Computed values

LC-ωPBE-D3(BJ)/SMD//B3LYP-D4 with no outer waters gives the aqueous ligand substitution [GeF4(H2O)2] + F⁻ → [GeF5(H2O)]⁻ + H2O (remark: the same calculation in ωB97M-V/SMD missed its lab check; the method's mean absolute error on like measurements is 8.8 log units) a log10 of the complex formation constant at 25 °C of 20.4. CCSD(T)//ωB97X-D3(BJ) gives the gas-phase electron-impact dissociative ionization Mo(OH)4 + e⁻ → OH⁺ + Mo(OH)3 + 2e⁻ (remark: not checked against measurements) a thermodynamic threshold energy at 0 K of 16.50 eV. r2SCAN+rVV10 predicts that a free-standing (101) film of 8 cation layers cut from polar orthorhombic (Pca21) Hf0.5Zr0.5O2 (polar axis c, Hf and Zr in alternate planes, with 2 × (O replaced by 2 F) on each face per 37 Å² cell) (remark: not checked against measurements; includes the effect of the field from its faces' net charge; it may have no barrier to the lower form; only metastable) has a half the slab's total excess 2D stress along the 5.04 Å lattice vector (tensile positive) of -1.78 N/m, an excess in-plane normal force per unit width per face perpendicular to the 5.04 Å cell edge (positive in tension) of -1.54 N/m and a magnitude of the excess shear stress per face along the 5.04 Å cell edge of 0.28 N/m. transition-state theory on r2SCAN+rVV10 gives the reaction Hf(OiPr)4 → Hf(OiPr)3* + OiPr* (Hf(OiPr)4 = tetraisopropoxohafnium) at a full inhibitor layer of butanethiol (bound by BuSH → C4H9S* + ½ H2; 5.7 per nm²), less one molecule per cell, on Ru(0001) (clean surface) (1.57 nm² cell, gas at 10 Pa) (remark: not checked against measurements; from a constrained structure, not a true saddle; with estimated vibrations) a log10 of the frequency factor for reaction of the adsorbed molecule in s⁻¹ at 250 °C of 10.7 and a log k (base 10, k in s⁻¹) for the surface reaction from the adsorbed state at 250 °C of -28.5. r2SCAN+rVV10//rev-vdW-DF2 predicts that an adlayer of NH3 on Ni(111) (0.85 nm² cell) (remark: not checked against measurements) has a mean adsorption energy per adsorbate at 1.2 per nm² (negative values mean binding) of -1.05 eV, a mean adsorption energy per adsorbate at 2.4 per nm² (negative values mean binding) of -0.95 eV, a mean adsorption energy per adsorbate at 3.5 per nm² (negative values mean binding) of -0.86 eV, a mean adsorption energy per adsorbate at 4.7 per nm² (negative values mean binding) of -0.77 eV and a mean adsorption energy per adsorbate at 5.9 per nm² (negative values mean binding) of -0.66 eV. r2SCAN+rVV10 predicts that Si_N defect in a freestanding h-BN monolayer (remark: the conduction band edge is a weakly bound state; such values missed their lab check) has a donor ionization energy (+/0) of 5.44 eV and a trap depth Ec − Et (0/-) of 2.51 eV. rev-vdW-DF2 gives Ta(CH3O)5 on Al-terminated Al3Ta(110) with 17.2 preadsorbed Al atoms per nm² (1.86 nm² cell) an adsorbate net charge from Bader charge analysis of -1.76 e, a ΔΦ (after minus before adsorption) of -0.93 eV and a highest harmonic vibrational frequency of the adsorbate of 3038 cm^-1. DFT (r2SCAN) gives an oxygen–lanthanum divacancy (V_O–V_La) in rhombohedral LaAlO3 in #167 (charge -1, atom: O with 2 Al at 1.86 Å and 3 La at 2.54 to 2.65 Å, 2.7 Å from the defect) a QTAIM atomic charge of O in the ground state of -1.55 e and a shift in the QTAIM atomic charge of O from its value in the defect-free crystal of 0.00 e. rev-vdW-DF2//r2SCAN+rVV10 predicts that the reaction HfI4 → HfI3* + I* at a full inhibitor layer of acetic acid (bound by AcOH → C2H3O2* + ½ H2; 6.7 per nm²) on bare Cu(111) (1.48 nm² cell) (remark: not checked against measurements; the inhibitors move aside, over an unknown barrier) has a reaction energy from the separated reactants to the adsorbed products of -1.62 eV. rev-vdW-DF2//r2SCAN+rVV10 gives HCl adsorbed on the bare a-HfO2 surface (a = amorphous) (coverage 0.84 per nm², intact) (remark: not checked against measurements; one small patch, and a learned potential made the glass; at best metastable, as a reacted form is lower in r2SCAN+rVV10) an adsorption energy, negative when adsorption is favourable of -0.49 eV. r2SCAN with HSE06 band edges predicts that iron at the magnesium position (Fe_Mg) in magnesium oxide (MgO) (remark: less sure for a partly filled d or f shell; an unsure finite-size correction; the carriers may be the host's own; a charge may not be stable; the host's gap may be too narrow; this method missed its lab check) has a trap level Et − Ev (3+/2+) of 0.39 eV and a trap depth Ec − Et (3+/2+) of 6.15 eV. r2SCAN+rVV10 gives anatase TiO2:Gd (2 Gd replacing Ti, 1 O vacancy, 12-formula-unit cell) (lowest arrangement found, stress-free, space group P1, the ideal anatase cell's axes a ≤ b) (remark: not checked against measurements; the anatase cell is partly reconstructed; an anion lies between two sites, so this means little; includes local shifts around the defects) an average a-axis polar displacement of titanium atoms of 0.042 angstrom, a mean polar displacement Δ_Ti along b of 0.059 angstrom, a mean Ti polar displacement ⟨uc⟩ of 0.106 angstrom and an ionic polarisation using formal charges of 22.3 μC cm⁻². DFT (r2SCAN) predicts that Zn at the bcc Mo Σ13 (431)[-111] symmetric tilt boundary (substituting for Mo 3.5 Å from the boundary plane, one solute atom per 1.01 nm²) (remark: this method missed its lab check) has a segregation energy relative to a substitutional site in bulk Mo (negative = favorable segregation) of 0.18 eV. optB88-vdW//r2SCAN+rVV10 gives the reaction Ru(tmm)(CO)3 → RuC7H6O3* (in which its C bonds to the surface's N; Ru(tmm)(CO)3 = tricarbonyl(trimethylenemethane)ruthenium) on bare TiN(100) (1.16 nm² cell) (remark: r2SCAN+rVV10 missed its lab check on barriers) an Ea from the adsorbed state of 0.59 eV and a transition-state energy referenced to the reactants at infinite separation of -0.67 eV. r2SCAN+rVV10 gives Hf(NEtMe)4 adsorbed on W(110), with half a layer of O in threefold hollows (2×1) (coverage 0.59 per nm², intact) (remark: not checked against measurements; partly dissociated, with a bond stretched by over 18%; at best metastable, as a reacted form is lower in r2SCAN+rVV10) an adsorption energy, negative when adsorption is favourable of -2.63 eV. RPBE on r2SCAN+rVV10 geometries predicts that a short-circuited TiN(111)/Al0.67Sc0.33N(0001)/TiN(111) capacitor with a wurtzite film and Ti-terminated electrodes (8 cation planes thick, ordered alloy with zigzag chains of the rarer cation, rock-salt TiN strained to fit the film, abrupt single-domain model, with 1/3 N removed for each outermost cation at its top interface, polarized toward the top interface) (remark: not checked against measurements; the electrode is strained by up to 5.6%; includes any change in the interface's reconstruction) has an energy change from the stoichiometric interface (relative to N2 at 0 K, uncorrected) of 2.54 eV per N removed. r2SCAN+rVV10 gives a bilayer of H-WSTe (Te-W-S from the bottom) on WSe2 midway between AbA BcB and AbA CaC stacking (sites lettered from the bottom, anions in capitals, strained to a common lattice) (remark: not checked against measurements) an E − E(AbA BcB) of 9.96 meV per unit cell, a vertical separation between the closest atomic planes of neighboring layers of 3.597 angstrom and a change in electrostatic potential from the bottom vacuum to the top vacuum of -1384.2 mV. r2SCAN-D4/SMD//B3LYP-D4 predicts that Ge–Si bond cleavage in Ge(SiH3)(OH)2-SiH3 (SiGe cluster model) by HF2⁻ and NH4⁺ in aqueous solution (3 further explicit waters, etchant at 1 mol/L, its parts already together, associative path) (remark: this method missed its lab check; ωB97M-V's barriers for Ge and SiGe are far above those from measured etch rates) has a Δ‡G at 25 °C (greatest increase from the reactants or any preceding local minimum) of 127.8 kJ/mol and a log10 of the pseudo-first-order Eyring rate constant per bond in s⁻¹ at 25 °C and 1 mol/L preassociated etchant of -9.6. LAK ΔSCF on r2SCAN geometries predicts that a Ga atom (neighbours O at 1.79, 1.85, 1.86 and 1.88 Å; nearest metal Ga at 2.99 Å; 2.33 Å from the defect) at interstitial H (charge +1; as a hydroxyl; nearest metals Ga at 2.3 Å, Zn at 2.6 Å, Zn at 2.7 Å, Ga at 2.9 Å and In at 3.1 Å) in amorphous InGaZnO4 of low density (5.53 g/cm³) (remark: not checked against measurements; a learned potential made the glass; without the cell's charged background, about 0.2 eV higher per unit of positive charge) has a ΔBE(Ga 2p) relative to the Ga mean in the defect-free film of 0.60 eV. optB88-vdW//rev-vdW-DF2 gives atomic H adsorbed on Ni/Si-terminated NiSi(111) precovered with 1.9 (Cp) per nm² (1.54 nm² cell) (remark: the same calculation in rev-vdW-DF2 missed its lab check on clean surfaces; the clean surface's cell may differ in width) a change in adsorbate binding energy from the clean surface (positive = weakened, negative = strengthened) of -0.04 eV. DFT-PBEsol gives TiO2:Dy,F (rutile, 1 Dy_Ti + 1 F_O in 8 f.u.) (lowest arrangement found, stress-free, space group Cm, the ideal rutile cell's axes a ≤ b, single domain at 0 K and fixed strain) (remark: the same calculation in r2SCAN+rVV10 missed its lab check; undoped rutile TiO2 comes out much too soft) a lowest principal static k-value of 24.6, a middle eigenvalue of the static dielectric tensor of 60.8 and a maximum static dielectric eigenvalue ε_max of 98.1. RPBE//rev-vdW-DF2 gives NiI2 adsorbed on Si-terminated NiSi2(111) (remark: the same calculation in rev-vdW-DF2 missed its lab check) a surface binding energy of the adsorbate, Eb (negative if bound) of -2.40 eV and a formation energy relative to Ni(s), HI(g) and H2(g) of -2.00 eV. r2SCAN+rVV10 on rescaled rev-vdW-DF2 geometries predicts that one Sc-for-Si substitution 4.5 Å deep in CoSi2(111) with Si termination (remark: the same calculation in rev-vdW-DF2 missed its lab check on pure metals; the thin clean slab is slightly more stable with its upper planes slid) has a formation energy of substitutional Sc on the Si site (referenced to the elemental solids) of 0.67 eV and an impurity segregation energy, E(this site) − E(same site type 6.1 Å deep) of 0.03 eV. DFT (r2SCAN) predicts that a Zn atom (bonded to 4 O; 3.69 Å from the defect) at interstitial H (charge -1; as a hydroxyl; nearest metals Zn at 2.4 Å, Zn at 2.4 Å, Ga at 3.1 Å, In at 3.4 Å and Ga at 3.4 Å) in amorphous oxide with a metal composition of In:Ga:Zn = 1:1:4 (remark: not checked against measurements; a learned potential made the glass; metals trap two of the electrons, and in HSE06 such forms are almost never as stable as charge +1; without the cell's charged background, about 0.2 eV higher per unit of positive charge; with the core hole its sign may differ) has an initial-state Zn 1s core-level binding energy shift relative to the Zn average in the defect-free film of -0.29 eV and a defect-induced initial-state shift in the Zn 1s binding energy of the same atom of 0.13 eV. r2SCAN + transition-state theory gives hydrogen interstitial in a-Ga2O3 (180-atom sample no. 7) (remark: a learned potential made the glass; not checked against measurements) a ratio of proton to deuteron diffusion coefficients at 100 °C of 1.9, a ratio of proton to deuteron diffusion coefficients at 200 °C of 1.7, a ratio of proton to deuteron diffusion coefficients at 300 °C of 1.5 and a ratio of proton to deuteron diffusion coefficients at 400 °C of 1.5. r2SCAN with semicore states predicts that an O atom (bonded to 3 In at 2.08 to 2.12 Å) in amorphous In-Zn oxide (In:Zn = 1:1) (defect-free, quenched sample 1) (remark: such values missed their lab check; a learned potential made the glass) has a nuclear quadrupole coupling constant C_Q of ¹⁷O of 4.28 MHz. r2SCAN-D4//ωB97X-D3(BJ) predicts that gaseous GeHMe2Cl (name: chlorodimethylgermane) (remark: not checked against measurements; the ion is at best metastable) has a VDE (anion) of 2.09 eV. DFT (r2SCAN) gives hydrogen at an interstitial site (H_i) in orthorhombic titanium silicide (TiSi2) in #70 (another low site, H next to 2 Si and 2 Ti, 1.50 Å from the nearest ideal Si site) a H vibrational energy ħω (lowest of three modes, frozen host lattice) of 91 meV, a H LVM energy (middle of 3 modes, fixed host) of 137 meV and a highest H vibrational frequency ħω in the rigid-lattice approximation of 195 meV. B3LYP-D4/C-PCM gives the second intermediate in the aqueous cleavage of the Si-Ge bond of SiF3-GeH3 (a cluster model of SiGe) by F⁻ (3 further explicit waters, etchant at 1 mol/L, associative path; at this point: adduct) a Si-Ge bond distance (bond to the leaving group) of 2.452 angstrom, a Si–O bond distance (new bond) of 1.993 angstrom and an entering group–reaction centre–leaving group bond angle of 91 degrees. transition-state theory on ωB97M-V//r2SCAN+rVV10 predicts that the reaction C6H4N3* + H* → benzotriazole at a full inhibitor layer of benzotriazole (bound by benzotriazole + OH* → C6H4N3* + H2O; 2.1 per nm²) on amorphous SiO2 with 4.1 OH per nm² (1.45 nm² cell) (remark: r2SCAN+rVV10 missed its lab check on layers' densities and losses; one patch of a glass that a learned potential made; the saddle covers only part of the step; the slab has a lower form) has a log10 of net reaction events per site per second at 150 °C, disregarding competing reactions of -12.1, a log10 of net reaction events per site per second at 250 °C, disregarding competing reactions of -6.3, a log10 of net reaction events per site per second at 350 °C, disregarding competing reactions of -2.4 and a log10 of net reaction events per site per second at 450 °C, disregarding competing reactions of 0.2. r2SCAN with HSE06 band edges predicts that interstitial Cu in α-Al2O3 in R-3c (with the pure elements as reservoirs) (remark: a lower state may be missing; not checked against measurements) has a midgap formation energy of 5.85 eV and an energetically most favorable charge state, Fermi level halfway between VBM and CBM of 1 e. r2SCAN+rVV10 predicts that 1H-WSe2 monolayer, free-standing, with one top-side Se point vacancy and one Pt atom (where it lands from below) has a Bader charge of Pt of -0.16 e, a Hirshfeld atomic spin moment, Pt of 0.00 μB, a total spin moment M_tot of 0 μB, a nearest-neighbour Pt–Se distance of 2.38 angstrom and a nearest-neighbour Pt–W distance of 2.73 angstrom.